Simulation summary

TaNbTe4 (P1); r2SCAN+rVV10; worst-axis ρ0λ 95.1 ×10⁻¹⁶ Ω m²
tetragonal LaRu₄Sc₅ (P4/mmm); r2SCAN; worst-axis ρ0λ 30.5 ×10⁻¹⁶ Ω m²